DFT results

## GaSe (gallium monoselenide), 2D slab
BLYP+D3(BJ) results
electron affinity: 3.33 eV

## Mg2NiO3 (P-3m1), (11-20) surface, 4.5 Å film
PBEsol+SOC results
electron affinity: 3.62 eV

## KZnP, (11$\bar{2}$0)-oriented slab, about 10 Å thick (on the ordered crystal's own axes)
r²SCAN results
electron affinity: 2.31 eV

## monoclinic FrVTe$_2$ (C2/c), (001) surface plane, 5.6 Å film
GGA-PBEsol results
electron affinity: 3.70 eV